Compound; Space group; Theory; Result
TiTaSi4; Amm2; DFT-LDA; "density 6.742 g/cm³; mean distance to the nearest neighbour 2.486 Å; lattice constant a 3.553 Å; lattice constant b 3.503 Å; lattice constant c 13.50 Å; mean distance from the Ta site to its 10 nearest neighbours 2.680 Å"
Eu₂HgCd; Fm-3m; DFT (PBEsol); "mean Fermi velocity 2.903 10⁵ m/s; largest spin moment on one atom 6.775 μB"